{"formula": "amorphous indium zinc oxide with an atomic In:Zn ratio of 1:5", "case": "O atom (bonded to 4 Zn; 2.71 Å from the defect) at interstitial H (charge +1; as a hydroxyl; nearest metals Zn at 2.4 Å, Zn at 2.5 Å, Zn at 2.5 Å, Zn at 2.6 Å and Zn at 2.7 Å)", "xc": "HSE06 on r2SCAN geometries", "remark": "such values missed their lab check; a learned potential made the glass; includes a lasting rearrangement of the glass", "quadrupole coupling C_Q of ¹⁷O [MHz]": 2.32}
{"formula": "Si(110), with one H on each top Si atom, after replacing 9.6 H per nm² by Cl", "case": "1.25 nm² cell", "xc": "r2SCAN+rVV10", "mean Bader charge (added Cl bonded to 1 Si) [e]": -0.75, "mean Cl-Si bond length (added Cl bonded to 1 Si) [Å]": 2.047}
{"formula": "aqueous [AsO₂(H₃SiO₄)(OH)]⁻ ion", "case": "tetrahedral, singlet, ligand bound by 1 O, protonated at O ×3; ligand, in any protonation state: silicate", "xc": "ωB97M-V/SMD//B3LYP-D4 with no outer waters", "intrinsic atomic orbital charge on As [e]": 2.13, "intrinsic atomic orbital charge on the H3SiO4 ligand [e]": -0.57, "intrinsic atomic orbital charge on the hydroxide ligand [e]": -0.43, "mean intrinsic atomic orbital charge per oxo ligand [e]": -1.06, "intrinsic atomic orbital charge on the most positive H [e]": 0.427}
{"formula": "amorphous InGaZnO₄ with a low mass density of 5.53 g cm⁻³", "case": "Ga atom (neighbours O at 1.82, 1.84 and 1.87 Å; H at 1.62 Å; nearest metal Ga at 3.06 Å; 1.62 Å from the defect) at an O vacancy holding two H (charge +2; as one H on metal and a hydroxyl; the missing O was bonded to 3 In and 1 Ga; nearest metals Ga at 1.9 Å, In at 2.3 Å, In at 2.4 Å, In at 2.6 Å and In at 3.5 Å)", "xc": "HSE06 ΔSCF on r2SCAN geometries", "remark": "not checked against measurements; a learned potential made the glass; includes a lasting rearrangement of the glass; without the cell's charged background, about 0.2 eV higher per unit of positive charge", "core-level Ga 2p binding-energy shift (relative to its element's mean in the defect-free film) [eV]": 0.37}
{"formula": "4H-SiC(0001), with one H on each top Si atom", "case": "etch step (*C)SiH3 + H(g) → *C• + SiH4(g) (H• breaking the last Si-C back bond, from the Si side; once the site has reacted with 2 H2), 0.98 nm² cell", "xc": "RPBE//r2SCAN+rVV10", "remark": "r2SCAN+rVV10 missed its lab check on barriers; a lower path may exist; on the hexagonally stacked one of this polytype's two terraces; other bonds change too; semilocal DFT tends to lower or remove radicals' barriers", "activation barrier (from the adsorbed state) [eV]": 0.01, "transition-state energy (relative to the separated reactants) [eV]": 0.07, "overall barrier (largest rise from any state to a later one, desorption included) [eV]": 0.07}
{"formula": "amorphous multicomponent oxide with In, Ga and Zn cations in a mole ratio of 2:2:1", "case": "O atom (of a hydroxyl; neighbours Ga at 1.83 Å (which has 4 O), In at 2.16 Å (6 O); H at 1.004 Å; 1.0 Å from the defect) at interstitial H (charge +1; as a hydroxyl; nearest metals Ga at 2.3 Å, Ga at 2.5 Å, Ga at 2.6 Å, In at 2.7 Å and In at 3.5 Å)", "xc": "LAK with a full core hole on r2SCAN geometries", "remark": "such values missed their lab check; a learned potential made the glass; includes a lasting rearrangement of the glass", "shift of the onset of the O K-edge absorption (relative to the same atom without the defect) [eV]": 1.34, "shift of the centroid of the O K-edge absorption (relative to the same atom without the defect) [eV]": 1.31}
{"formula": "β-Si3N4", "sg": "P63/m", "case": "Nb on Si's site, net spin 2 μB at charge -1 and 1 μB at charge -2", "xc": "HSE", "remark": "such barriers missed their lab check, and real ones can be far lower", "classical capture barrier from the configuration-coordinate curves (electron capture at charge -1) [eV]": 0.02, "Marcus capture barrier (electron capture at charge -1) [eV]": 0.04}
{"formula": "copper", "sg": "Fm-3m", "case": "one oxygen atom captured by a single vacancy, relative to the vacancy-free host, O adjacent to 4 Cu, H₂O as O source and H₂ as by-product", "xc": "r²SCAN", "remark": "not checked against measurements", "solution energy (without zero-point energy) [eV]": 2.81, "solution energy (with zero-point energy) [eV]": 2.56}
{"formula": "B substituting for Si at the (131) twin boundary in C54 TiSi2", "case": "substituting on the most open Si site, one solute atom per 0.73 nm², with a the shortest axis and c the longest", "xc": "r²SCAN", "remark": "not checked against measurements; the solute relaxes over 1 Å off that site", "segregation energy from a substitutional site in bulk TiSi2 (negative if bound) [eV]": -0.38}
{"formula": "decomposition of surface-bound Mo(CO)₄ to surface-bound Mo(CO)₃ and CO on silicon-terminated Mo₃Si(110)", "xc": "optB88-vdW//rev-vdW-DF2", "remark": "the same calculation in rev-vdW-DF2 missed its lab check; no saddle, as the path falls straight to the products", "energy of the proposed path's top above the adsorbed reactant [eV]": 0.40}
{"formula": "amorphous In-Zn oxide (In:Zn = 1:3)", "case": "O atom (bonded to 1 In and 3 Zn; to 1 In and 4 Zn without the defect; 2.85 Å from the defect) at an O vacancy holding one H (charge -1; as H on metal; the missing O was bonded to 1 In and 3 Zn; nearest metals Zn at 1.9 Å, Zn at 2.0 Å, Zn at 2.1 Å, In at 2.1 Å and Zn at 3.0 Å)", "xc": "r²SCAN", "remark": "not checked against measurements; a learned potential made the glass; it may ionize in a larger cell; metals trap two of the electrons, and in HSE06 such forms are almost never as stable as charge +1; without the cell's charged background, about 0.2 eV higher per unit of positive charge; with the core hole its sign may differ", "initial-state O 1s binding-energy shift (relative to its element's mean in the defect-free film) [eV]": 0.19, "initial-state O 1s binding-energy shift (relative to the same atom without the defect) [eV]": 0.26}
{"formula": "CH₃CH* → CH₃* + CH* on Si-terminated PtSi(011) (b < a < c)", "xc": "harmonic transition-state theory on r2SCAN+rVV10//rev-vdW-DF2", "remark": "the same calculation in rev-vdW-DF2 missed its lab check on barriers", "log10 of the forward rate constant in s⁻¹ (200 °C)": -11.2, "log10 of the forward rate constant in s⁻¹ (300 °C)": -7.0, "log10 of the forward rate constant in s⁻¹ (400 °C)": -4.0}
{"formula": "Cl at the Σ7 (21-30)[0001] symmetric tilt grain boundary in hcp Ru", "case": "one solute atom per 0.61 nm²", "xc": "RPBE", "remark": "the same calculation in r2SCAN missed its lab check", "segregation energy from a substitutional site in bulk Ru (negative if bound) (most stable site) [eV]": -1.91}
{"formula": "beta-gallium oxide", "case": "N_O-N_O pair, charge -1, spin 1/2, on the O site with 3 Ga at a mean 1.87 Å and the O site with 3 Ga at a mean 1.87 Å, about C2h symmetry, nucleus: Ga with 1 N at 1.85 Å and 3 O at 1.85 to 1.88 Å, 1.85 Å from the atom with the most spin, mean of 4 alike", "xc": "DD-PBE0 on HSE06 geometries", "remark": "this charge is never the stable one; the isotropic part lacks core polarization", "isotropic ⁶⁹Ga hyperfine coupling a [MHz]": -84.9, "axial ⁶⁹Ga hyperfine coupling b (A∥ = a + 2b) [MHz]": 2.33}
{"formula": "isolated neutral He–Mo atom pair", "case": "lowest state found, V(r)/(Z_1Z_2e²/4πε_0r)", "xc": "scalar-relativistic r2SCAN", "remark": "not checked against measurements", "screening function (2.2 Å apart)": 0.000692, "screening function (2.4 Å apart)": 0.000472, "screening function (2.6 Å apart)": 0.000322, "screening function (2.8 Å apart)": 0.000217, "screening function (3 Å apart)": 0.000143}
{"formula": "MgO", "sg": "Fm-3m", "case": "Sn on Mg's site, charge +2, no free-carrier scattering", "xc": "HSE06 (partly with r2SCAN force constants) + T-matrix and Boltzmann transport", "remark": "the same calculation in r2SCAN missed its lab check on dopants that give free carriers; the defect's scattering is probably a little low", "lattice thermal conductivity at 300 K (1e17 defects/cm³) [W/(m K)]": 54.8, "lattice thermal conductivity at 300 K (1e18 defects/cm³) [W/(m K)]": 54.5, "lattice thermal conductivity at 300 K (1e19 defects/cm³) [W/(m K)]": 52.0, "lattice thermal conductivity at 300 K (1e20 defects/cm³) [W/(m K)]": 39.0, "lattice thermal conductivity at 300 K (1e21 defects/cm³) [W/(m K)]": 16.9}